[r²SCAN] Ba2Pd4In3Sn (P-4m2): Vzz(Ba) = 0.62 ×10²¹ V/m², EFG asymmetry parameter η at the Ba site = 0.23, modulus of the barium nuclear quadrupole coupling e²Qq/h = 3.56 MHz, highest nuclear quadrupole resonance frequency of barium = 1.80 MHz, Vzz(Sn) = -6.66 ×10²¹ V/m², EFG asymmetry parameter η at the Sn site = 0.00